Computed values

crystal & symmetry & theory & density of states within about 0.4 eV of the Fermi level [states/eV per atom] & shear modulus (Hill average) [GPa] & Young's modulus (Hill average) [GPa] & energy of mixing from CaNb2Ru3 and CaTa2Ru3 in the P4/mmm structure [meV/atom] & Poisson's ratio (Hill average) & longitudinal speed of sound in a polycrystal [km/s] \\
\hline
Ca2TaNb3Ru6 & #107 & r2SCAN & 0.582 & 77.32 & 196.1 & 0.585 & 0.268 & 5.145 \\